First-principles data

KTaSe3 in P63mc, hexagonal by r²SCAN+rVV10 → theoretical density 5.50 g/cm³, decomposition energy (negative if stable) 16 meV/atom, cohesion energy 4.55 eV atom⁻¹, Fermi-level density of states 0.12 per eV per atom